DFT results

Task: estimate the r²SCAN result for tetragonal Pd2 Ru2 Ti3 (space group I4/mmm).
Answer: B_0 203 GPa

Q: What does r²SCAN give for TmAuS2 (space group R-3m)?
A: The B_0 is 66 GPa.

Task: estimate the r²SCAN result for rhombohedral Cd1 O3 Pt1 (space group R-3).
Answer: B_0 165 GPa

Task: estimate the r²SCAN result for MnP-type IrSi (space group Pnma).
Answer: B_0 228 GPa

Task: estimate the PBEsol result for La3Al (space group I4/mmm).
Answer: B_0 43 GPa

Task: estimate the r²SCAN result for trigonal Hf11 N24 W1 Y12 (space group P-3m1).
Answer: B_0 225 GPa

Q: What does r2SCAN+U+rVV10 give for tetragonal O5 V1 W1 (space group P4/n)?
A: The B_0 is 36 GPa.

Task: estimate the r²SCAN result for orthorhombic N4 O4 Si5 (space group Pca21).
Answer: B_0 150 GPa

Q: What does r²SCAN give for cubic Nb2 Re3 Ta2 W1 (space group Pn-3m)?
A: The B_0 is 279 GPa.

Q: What does r2SCAN+rVV10 give for BeIn2S4 (space group I-4)?
A: The B_0 is 48 GPa.

Task: estimate the r²SCAN result for Ta3NbW2Re4 (space group I4/mmm).
Answer: B_0 298 GPa

Q: What does r²SCAN give for TiMo2Au (space group P42/mmc)?
A: The B_0 is 218 GPa.

Task: estimate the r²SCAN result for orthorhombic Au5 Cu2 Ni1 (space group Pbam).
Answer: B_0 162 GPa

Q: What does PBEsol give for Ta6In3C4 (space group P-6m2)?
A: The B_0 is 196 GPa.

Q: What does r²SCAN give for monoclinic Au2 Ni3 Pd1 (space group C2/m)?
A: The B_0 is 171 GPa.

Task: estimate the r²SCAN result for orthorhombic B4 Ga2 Ta1 W2 (space group Immm).
Answer: B_0 265 GPa

Q: What does r²SCAN give for tetragonal Ga6 La1 Pt1 (space group P4/mmm)?
A: The B_0 is 94 GPa.

Q: What does r²SCAN give for cubic Al1 Cu4 Zr1 (space group F-43m)?
A: The B_0 is 149 GPa.

Q: What does r²SCAN give for Mg8TiHg7 (space group I4/mmm)?
A: The B_0 is 57 GPa.

Task: estimate the PBEsol result for rhombohedral Ba3 Bi1 Na1 O6 (space group R-3c).
Answer: B_0 81 GPa

Q: What does r²SCAN give for LuHfTaN4 (space group P21/c)?
A: The B_0 is 183 GPa.

Task: estimate the r2SCAN+rVV10 result for 1T-TiSe2.
Answer: B_0 37 GPa

Task: estimate the r2SCAN+rVV10 result for monoclinic Ag2 Ge1 Te3 (space group Cc).
Answer: B_0 32 GPa

Task: estimate the r²SCAN result for tetragonal Fe13 Ir3 (space group P4/mmm).
Answer: B_0 206 GPa

Q: What does r2SCAN+rVV10 give for RhIn13Bi13 (space group R3)?
A: The B_0 is 34 GPa.

Q: What does r²SCAN give for trigonal Ru1 Sn4 Te2 (space group P-3m1)?
A: The B_0 is 24 GPa.

Q: What does r²SCAN give for monoclinic As2 Be1 O6 (space group C2)?
A: The B_0 is 49 GPa.

Task: estimate the r²SCAN result for Y2RuIr (space group P4/mmm).
Answer: B_0 130 GPa

Q: What does r2SCAN+rVV10 give for monoclinic Be2 Cu1 Hg2 In1 Te6 (space group C2)?
A: The B_0 is 51 GPa.

Q: What does r2SCAN+rVV10 give for tetragonal Rh2 Sc1 Te2 Y1 (space group I-42d)?
A: The B_0 is 116 GPa.

Q: What does r²SCAN give for triclinic Ag6 As6 Gd1 Li1 O24 Sr4 (space group P-1)?
A: The B_0 is 73 GPa.

Q: What does r2SCAN+rVV10 give for tetragonal Al2 Cs1 Ga1 Ge1 Ir4 (space group P4/nmm)?
A: The B_0 is 63 GPa.